First-principles data

At the GGA-PBE level, a 2D sheet of molybdic oxide (MoO3) (strained -1.5% along both in-plane axes) shows a conduction band minimum below the vacuum level of 6.78 eV.